First-principles data

2-atom Ir nanocluster on the Si(100)-(2×1) surface whose dimer atoms are each terminated by one H, lowest-energy isomer located, incl. any surface reaction by rev-vdW-DF2 (remark: the same calculation in r2SCAN+rVV10 missed its lab check; an atom lies within the surface; the lowest form lies wholly beneath the top layer; it reacts with the surface, and a lower structure may well be missing) -> Eb = [n E_adatom/slab − E_cluster/slab − (n − 1) E_slab]/n 0.27 eV
3-atom titanium nucleus on the surface of monolayer MoTe₂, lowest-lying isomer found, unreacted with the support by rev-vdW-DF2 (remark: the same calculation in r2SCAN+rVV10 missed its lab check; a cluster changed between flat and heaped in this method) -> Eb = [n E_adatom/slab − E_cluster/slab − (n − 1) E_slab]/n 1.21 eV, E_(N−1) + E1 − EN (adsorbed clusters and isolated adatom) 2.61 eV, E_form per atom (vs. bulk metal) 2.15 eV, binding energy per atom relative to free atoms (positive = bound) 3.23 eV